* tetragonal Cd3BeS4 (I-42m, No. 121): HSE06 computed band gap Eg 2.7 eV
* rhombohedral Ba4AgTa3O12 (R-3m, No. 166): HSE06 computed band gap Eg 3.5 eV
* Mg3Sc6Hf2Te16 (C2/m): r2SCAN+rVV10 computed band gap Eg 0.6 eV
* rhombohedral NaZnInSeS2 (R3m, No. 160): HSE06 computed band gap Eg 2.3 eV
* triclinic Sr16Zr7SbO32 (P-1, No. 2): r2SCAN0 computed band gap Eg 1.3 eV
* orthorhombic LiLa4AlO8 (Cmmm, No. 65): HSE06 computed band gap Eg 3.7 eV
* rhombohedral Bi6TeO12 (R-3, No. 148): r2SCAN+rVV10 computed band gap Eg 2.8 eV
* WC-type WN: r2SCAN computed band gap Eg 0.0 eV
* monoclinic AgF3 (C2/c, No. 15): HSE06 computed band gap Eg 1.9 eV
* triclinic K2Fe2SnSi5O16 (P1, No. 1): r2SCAN+U computed band gap Eg 3.5 eV
* KNbTe2 (P63/mmc): HSE06 computed band gap Eg 1.0 eV
* rhombohedral KTaAs2 (R-3m, No. 166): HSE06 computed band gap Eg 0.0 eV